DFT results

Si(OEt)4 adsorbed on α-cristobalite SiO2(101) with 4.9 Si-CH3 per nm², associative (non-dissociative) adsorption at 0.61 nm⁻² by rev-vdW-DF2//r²SCAN+rVV10 (remark: not checked against measurements) → adsorption energy, defined as E(adsorbate/surface) − E(surface) − E(free adsorbate) -0.53 eV
C2H2 adsorbed on C-precovered Ir(111) with 3.9 C atoms per nm², periodic surface cell of 1.03 square nanometres by r²SCAN+rVV10//rev-vdW-DF2 (remark: the same calculation in rev-vdW-DF2 missed its lab check on clean surfaces; the search may have missed a lower arrangement of the layer) → energy of adsorption (negative = exothermic) -2.82 eV, ΔE_ads relative to the clean surface (positive = weaker adsorption) 0.55 eV